DFT results

The (110) surface plane of CoAgAl₂ (P4/mmm) (film thickness 8.0 Å) was studied in GGA-PBEsol, where its net magnetization equals 0.01 μ_B/atom.
Ni₃Cu₂Ag₃Sn₄ (P2/m) was studied in GGA-PBE, where its heat of formation equals -0.01 eV atom⁻¹.
A neutral H interstitial in Pt2AgZn (Pmmm) (under +1% of biaxial strain in the (100) plane ({100} on the underlying tetragonal axes), 32-atom cell, from the pure elements) was studied in PET-MAD-S 1.6 (machine-learned potential), where its formation energy E_f equals 0.10 eV.
Within GGA-PBE, Pb₂TiSnO₆ (Amm2) is found to have a theoretical band-gap energy of 2.05 eV.
The Baᵢ× defect in cubic BZO (Pm-3m) (relative to the pure elements, supercell of 40 atoms) was studied in GGA-PBEsol (remark: doubtful), where its formation energy E_f equals 8.62 eV.
The Sc_Al defect in silver aluminum disulfide (P3m1) (on 1 of 9 sublattice sites) was studied in GGA-PBE (remark: doubtful: it includes the strain energy of another functional's geometry), where its substitution energy equals -1.80 eV.
Within DFT-LDA, the Fᵢ× defect in Janus SnSSe (relative to the pure elements, supercell of 27 atoms) (remark: doubtful: it includes the strain energy of another functional's geometry) is found to have a formation energy E_f of -1.78 eV.
Within optB88-vdW, the Al_Si defect (site 2 of 4) in GeSi₂C₂Sn (P3m1) (on 1 of 12 sublattice sites) (remark: doubtful: it includes the strain energy of another functional's geometry) is found to have a substitution energy of -0.19 eV.
Within DFT-LDA, the V_Ge× defect (site 1 of 2) in SnGe₂S₃ (P3m1) (24-atom supercell) is found to have a theoretical occupied-unoccupied gap of 0.000 eV.
The V_Ga× defect (site 2 of 5) in Ga₅AlN₆ (Cm) (relative to the pure elements, supercell of 36 atoms) was studied in MACE-MPA-0 (machine-learned potential), where its formation energy E_f equals 6.07 eV.
The (100) surface plane of TiVO₄ (P-42₁m) (film thickness 4.6 Å) was studied in GGA-PBEsol, where its electronic DOS in a window of about ±0.2 eV centered on the Fermi energy equals 0.376 states/eV per atom, its spin polarisation near the Fermi level equals 92.86 % and its largest on-site spin moment equals 0.636 μ_B.
Within HSE06@PBE, Ga2AlSb3 (I-4m2) is found to have a theoretical band-gap energy of 0.95 eV.
Within DFT-LDA, the (11-20) surface plane of CaAl₂Si₂ (P-3m1) (film thickness 8.3 Å) is found to have a theoretical direct band gap of 0.829 eV.
ZrWN₂O₂ (Pc) was studied in PET-MAD-S 1.6 (machine-learned potential), where its softest optical mode frequency at q = 0 (negative if unstable) equals 124.4 cm-1.
The N_O defect (4-fold site) in lithium metaborate (P2₁/c) (on 1 of 16 sublattice sites) was studied in SCAN, where its total spin moment per cell equals 1 μ_B and its largest on-site spin moment equals 0.614 μ_B.
Experiment gives Co (Fm-3m) a mean surface energy of 2.282 J/m² (high temperature, near melting point). The (111) surface plane of cobalt metal (Fm-3m) (film thickness 12.0 Å) was studied in GGA-PBE (remark: doubtful: it includes the strain energy of another functional's geometry), where its E_surf equals 2.08 J/m2.
The Sr_Ba defect in BaPtP (P2₁3) (on 1 of 8 sublattice sites) was studied in MACE-MPA-0 (machine-learned potential), where its substitution energy equals -0.07 eV.
Within r2SCAN+rVV10, SrAl₂Si₂ (P-3m1) is found to have an electronic DOS in a window of about ±0.4 eV centered on the Fermi energy of 0.106 states/eV per atom.
Within PBE+D3(BJ), Hg2SiO4 (Fddd) is found to have a length of lattice vector a of 6.591 Å, a b of 11.07 Å, a unit-cell edge length c of 11.24 Å, a crystal density of 7.987 g/cm^3, an average nearest-neighbor distance ⟨d_NN⟩ of 1.764 Å and a mean spacing of neighbouring layers of 2.768 Å.
Within GGA-PBE, the (11-20) surface plane of layered alpha-lithium metaaluminate (film thickness 4.2 Å) is found to have an E_surf of 2.16 J/m2.
A (11-20) slab of germanium monotelluride (about 13 Å thick, with lead in place of the outermost germanium) was studied in PBE0@PBE, where its theoretical band-gap energy equals 1.47 eV.
Within PBE+D3(BJ), a neutral Zr vacancy in ZrSnSe4 (C2/m) (36-atom cell, from the pure elements) is found to have a formation energy E_f of 7.06 eV.
The (11-20) surface plane of HgZnSe₂ (R3m) (film thickness 6.2 Å) was studied in r²SCAN, where its electron affinity χ equals 4.27 eV.
Within HSE, a sheet of BiSbSe3 (R3m) (3 layers) (remark: doubtful) is found to have an ionization potential of 5.46 eV.
inverse spinel cadmium orthostannate (Imma) was studied in GGA-PBEsol, where its length of lattice vector a equals 6.417 Å, its b equals 6.488 Å and its unit-cell edge length c equals 9.458 Å.
Within GGA-PBE, the (001) surface plane of orthorhombic indium(II) sulfide (Pnnm) (film thickness 3.9 Å) is found to have an electron affinity χ of 4.50 eV.
CsRbCu2O4 (Amm2) was studied in GGA-PBEsol (remark: doubtful), where its average high-frequency dielectric constant equals 3.986 and its n_avg (long-wavelength limit, mean over directions) equals 1.996.
Within AM05, Ta₃B₄ (Immm) is found to have an electronic DOS in a window of about ±0.4 eV centered on the Fermi energy of 0.265 states/eV per atom.
The (100) surface plane of ZrHfO₄ (I-4m2) (film thickness 6.0 Å) was studied in GGA-PBEsol, where its electron affinity χ equals 2.94 eV.
Within GGA-PBE, the (100) surface plane of Pb₇S₆Se (C2/m) (film thickness 8.6 Å) is found to have a theoretical band-gap energy of 0.75 eV.
The V_S× defect in hexagonal cadmium(II) sulfide (supercell of 36 atoms, under sulfur-rich conditions) was studied in GGA-PBEsol (remark: doubtful), where its formation energy E_f equals 2.76 eV.
Within GGA-PBEsol, the (010) surface plane of Ga₃AlP₂As₂ (Cm) (film thickness 5.9 Å) is found to have an electron affinity χ of 5.03 eV.